rev-vdW-DF2 run on Pt4Se7Te (space group Cm, No. 8) finished: formation energy per atom = -0.37 eV per atom
rSCAN run on Ca2ScNbO6 (space group Pmm2, No. 25) finished: formation energy per atom = -3.33 eV per atom